gadolinium platinum silicide (GdPtSi) (I4₁md), (100) slab, 8.2 Å thick film by DFT (PBEsol) → E_surf 1.56 J/m²
ZnHg₂STe₂(100) slab (I4̄m2), 6.5 Å thick film by PET-OMAD-S+D3(BJ) (machine-learned potential) → E_surf 0.47 J/m²
intermetallic Pt₂Cu₃(110) slab (P4₂/m), 8.2 Å thick film by r2SCAN+SOC → E_surf 2.05 J/m²
sodium strontium cobalt oxide (Na₂SrCoO₄) (I4̄), (100) slab, 8.5 Å thick film by DFT (PBEsol) → E_surf 0.82 J/m²
intermetallic FePdAl₂(110) slab (P4/mmm), 4.1 Å thick film by SevenNet-l3i5 (machine-learned potential) → E_surf 1.72 J/m²
β-silver tetraiodocadmate(101) slab (I4̄2m), 17.0 Å thick film by r2SCAN meta-GGA → E_surf 0.11 J/m²
vanadium platinum nitride (V₃PtN) (C2/m), (110) slab, 10.6 Å thick film by r2SCAN+SOC (remark: doubtful: it includes the strain energy of another functional's geometry) → E_surf 2.73 J/m²
Sr₃AsBi(100) slab (Pmmn), 9.6 Å thick film by WC (remark: doubtful: it includes the strain energy of another functional's geometry) → E_surf 0.71 J/m²
intermetallic IrCu₃(101̄0) slab (P6₃/mmc), 4.5 Å thick film by HSE06 hybrid DFT (remark: doubtful: it includes the strain energy of another functional's geometry) → E_surf 1.39 J/m²
AlRbSbH(112̄0) slab (R3m), 17.5 Å thick film by r2SCAN meta-GGA → E_surf 0.41 J/m²
MnCo4Ni8 (C2/m), (100) surface, 11.7 Å film by MEAM (force field) → E_surf 2.10 J/m²
copper zirconium sulfide (Cu₄ZrS₄) (I4̄2m), (001) slab, 21.4 Å thick film by DFT (PBEsol) → E_surf 0.24 J/m²